Simulation summary

compound  system  theory  remark  defect formation energy in charge state +1 [eV]  defect formation energy in charge state -1 [eV]
H_i near the a-Al2O3/a-In3GaZn2O8 interface  5.3 Å from interface 1 in a-In3GaZn2O8, bonded to 1 O for q = +1 and to 1 In + 1 Zn for q = -1, EF at the VBM of a-In3GaZn2O8, relative to H2 molecules  HSE06  one site in one model; not checked against measurements  -3.56  3.46